{"compound": "SrGa2SiO6", "space_group": "#14", "method": "DFT-HSE06", "calculated least direct gap [eV]": 5.26, "calculated band gap with spin-orbit coupling [eV]": 5.26}
{"compound": "Li5Ag4CuSc6In4O20", "space_group": "#12", "system": "cadmium substitutional on indium (Cd(In))", "method": "the study of a defect (r2SCAN, against HSE06's band edges)", "defect's formation energy in mid-gap, under the growth that favours it [eV]": -0.30}
{"compound": "Zr2Fe3Ni", "space_group": "#166", "method": "DFT-r2SCAN", "net magnetic moment [μB/atom]": 0.0}
{"compound": "lithium chromate (Li2CrO4)", "space_group": "#227", "system": "ion: H, by: interstitial, directions: 1", "method": "a search for hops corrected in HSE06 (with a learned potential, which alone relaxed some or all structures)", "migration barrier for interstitial H along the easiest path, by HSE06 [eV]": 0.14}